Calculated properties

At the r2SCAN level, a neutral B interstitial in NbRh2Cu in P4/mmm (32-atom cell) shows a DOS within ~0.4 eV of E_F of 0.578 states/eV per atom.
According to HSE06, Hf replacing Sc in Sc2SnAs in R-3m (1/14 substitution) has a DOS within ~0.4 eV of E_F of 0.297 states/eV per atom.
At the PBEsol level, a neutral O self-interstitial in MgCd4Zn3O8 in P3m1 (supercell size: 48 atoms, reference: pure elements) shows an E_form of 1.0 eV.
At the MS1 level, the Mg3RhAg2(110) surface in P4/mmm (11.2 Å thin film) (remark: doubtful: it includes the strain energy of another functional's geometry) shows a γ_surf of 1.2 J/m^2.
At the HSE06 level, Sb replacing S (site 1 of 2) in a sheet of Zr3S5Te (1/20 substitution) shows an electron work function of 5.8 eV.
According to MACE-MPA-0 (machine-learned potential), a neutral Hf vacancy in HfOsAs in P31m (supercell size: 27 atoms, reference: pure elements) has an E_form of 1.5 eV.
At the r2SCAN level, Y3InN2 in P63/mmc shows a DOS within ~0.4 eV of E_F of 0.339 states/eV per atom.
At the PBEsol level, Cu replacing Mn in Mn2Cr3GaS8 in R-3m (1/4 substitution) shows an energy of substitution of 0.3 eV.
At the PET-OMAD-S (machine-learned potential) level, the Y2PtTe(11-20) surface in R3m (12.4 Å thin film) shows a γ_surf of 1.0 J/m^2.
According to SG4, Pd10ZnAg in C2/m has a ΔH_f of -0.1 eV atom⁻¹.
At the SCAN level, CdHgZnSe3 in P3m1 shows a theoretical ε(lowest unoccupied) − ε(highest occupied) of 0.138 eV.
According to mBJ, a neutral As vacancy in zinc-blende AlAs in F-43m (54-atom cell) (remark: doubtful: the moment doesn't fit the electron count, so bands are partly filled on this k-mesh) has a net μ_spin per cell of 0.750 μ_B and a largest local magnetic moment (spin contribution) of 0.030 μ_B.